Simulation summary

Formula & Case & Method & Remark & Shortest bond from adsorbate O to surface Zn [Å] & Shortest hydrogen bond (O-H···O, from the adsorbate's H to the acceptor) [Å] & Largest change in O-H bond length on adsorption [Å] & Largest change in C-H bond length on adsorption [Å] & Largest change in C-O bond length on adsorption [Å] \\
\hline
MeOH adsorbed on hydroxylated wurtzite ZnO(0001), with 5.6 bridging OH per nm² & molecular adsorption, coverage 0.92 nm⁻² & r²SCAN+rVV10 & the slab has an unscreened polarization field; a bond of the surface opens & 2.04 & 1.42 & 0.105 & 0.006 & 0.000 \\